Calculated properties

BiSbSe4 in #187 by WC -> average DOS within approximately ±0.2 eV of the Fermi level 0.661 states/eV per atom
HfTi3Se5O3 in #25, P = 3 GPa by GGA-PBEsol -> average DOS within approximately ±0.4 eV of the Fermi level 0.255 states/eV per atom
WTaS4 in #164 by PBE+D3(BJ) -> volume per atom 18.1 Å3/atom
HfZr3O8 in P-42m, +2% biaxial strain in the (001) plane by SCAN -> theoretical Eg 4.25 eV
GaVC2 in P63mc by GGA-PBEsol -> effective mass of electrons 0.76 mₑ
ThCr2Si2 in #139 by GGA-PBEsol -> unit-cell parameter a 4.027 Å, c-axis lattice parameter 10.35 Å, ρ_calc 7.759 g/cm^3, mean NN distance 2.561 Å, smallest first-neighbour distance of thorium 3.104 Å, distance from Th to its farthest first-shell neighbor 3.279 Å; vs experiment: a = 4.043, c = 10.577 Å (ThCr2Si2 type, X-ray diffraction), density = 7.53 g/cm³ (ThCr2Si2 type, X-ray density, X-ray diffraction)
Sb3Te4 in P63/m by rSCAN (remark: doubtful) -> average DOS within approximately ±0.4 eV of the Fermi level 0.419 states/eV per atom
SrGaGeH in #156, under biaxial strain of +1% in the (10-10) plane by PET-OMat-S+D3(BJ) (machine-learned potential) -> lowest ω_opt(Γ) (< 0 if imaginary) 120.0 cm-1
α-GeSe in Pnma, +1.5% uniaxial strain along [001] by rev-vdW-DF2 -> hole eff. mass (directional harmonic avg.) 0.372 mₑ
SnPbO3 in #38, under biaxial strain of -1.2% in the (001) plane by LDA (remark: doubtful) -> energy relative to the unstrained structure 3.826 meV per atom
zinc blende mercuric oxide by optB88-vdW+U (remark: without LO-TO splitting) -> highest Γ-point phonon frequency 195 cm-1
BaPbZr2O6 in P4/mmm, -1% biaxial strain in the (001) plane by GGA-PBE -> lattice strain perpendicular to the (001) planes 0.595 %
HfTa2WC4 in #160 by r²SCAN -> unit-cell parameter a 3.162 Å, c-axis lattice parameter 62.11 Å, ρ_calc 14.30 g/cm^3, mean NN distance 2.225 Å, smallest first-neighbour distance of carbon 2.196 Å, distance from C to its farthest first-shell neighbor 2.282 Å
WS2 (tungsten disulfide) in #194, under biaxial strain of +4.5% in the (0001) plane by PBE+D3(BJ) -> static dielectric constant 12.4
ordered Sn0.5Si0.5C in #186, under biaxial strain of -2.4% in the (0001) plane by r²SCAN -> lowest ω_opt(Γ) (< 0 if imaginary) 85.43 cm-1
ordered AlP0.5As0.5 in #160 by GGA-PBE -> formation energy -0.55 eV/atom